Simulation summary

Compound & System & Theory & Remark & Result \\
\hline
C grain boundary diffusion along the Σ9 (114)[1-10] symmetric tilt boundary in fcc Ir & - & PBEsol & the same calculation in r2SCAN missed its lab check & migration barrier of the interstitial C (along [1-10]) 0.63 eV; migration barrier of the interstitial C (along [22-1]) 2.53 eV \\
C diffusion along the Σ7 (0001) twist grain boundary in hcp Ru & - & r²SCAN & this method missed its lab check & migration barrier of the interstitial C (along [3-1-20]) 1.89 eV; migration barrier of the interstitial C (along [-15-40]) 1.89 eV \\
C diffusion along the coincidence interface of Mo(110) with bcc Ta(110) & commensurate 9:8 supercell, rotated 19.5°, with Ta strained 1.1%/1.1% & r²SCAN & this method missed its lab check; an idealized interface; metastable, as the host can rebuild around the defect; the defect probably lies lower away from the interface; an atom of the conductor has entered the other material & migration barrier of the interstitial C (along [-111]) 1.39 eV; migration barrier of the interstitial C (along [1-12]) 1.39 eV \\
C diffusion along the coincidence interface of Cu(111) with C-terminated 3C-SiC(-1-1-1) & 13:9 surface unit cells, twist angle 13.9°, in-plane strain in SiC of -1.4% and -1.4% & r²SCAN & this method missed its lab check; an idealized interface & migration barrier of the interstitial C (along [-101]) 1.19 eV; migration barrier of the interstitial C (along [1-21]) 1.19 eV \\
diffusion of C along the coincidence interface between Cu(111) and Ti-terminated TiN(111) & 4:3 surface unit cells, twist angle 30°, in-plane strain in TiN of -2.4% and -2.4% & PBEsol & the same calculation in r2SCAN missed its lab check; an idealized interface & migration barrier of the interstitial C (along [-101]) 0.88 eV; migration barrier of the interstitial C (along [1-21]) 0.88 eV \\
C diffusion along the coincidence interface of Ru(0001) with N-terminated TiN(111) & 16:13 surface unit cells, twist angle 13.9°, in-plane strain in TiN of 0.3% and 0.3% & PBEsol & the same calculation in r2SCAN missed its lab check; an idealized interface & migration barrier of the interstitial C (along [2-1-10]) 1.39 eV; migration barrier of the interstitial C (along [01-10]) 1.39 eV \\